Calculated properties

formula & symmetry & case & functional & remark & result \\
\hline
RbKNa2MgZn3P4 & Cm & - & r2SCAN+D4 & doubtful & hole mass (harmonic mean over directions) 0.559 m_e \\
Mg$_{4}$AgPt$_{3}$Sb$_{4}$ & P-43m & - & PET-OMAD-S (machine-learned potential) & - & transverse speed of sound in a polycrystal 1.911 km/s; elastic Debye temperature 231.2 K \\
Fr$_{6}$H$_{2}$BrCl$_{3}$ & Cm & +1.5% biaxial strain parallel to (100) & HSE06 & - & computed smallest direct gap 3.596 eV \\
ordered MgHf$_{0.5}$Ti$_{0.5}$O$_{3}$ & R3 & - & r2SCAN & - & highest zone-centre vibration of the computed cell 773.3 cm⁻¹; energy of mixing from MgTiO3 and MgHfO3 in the R3c structure 13.99 meV/atom \\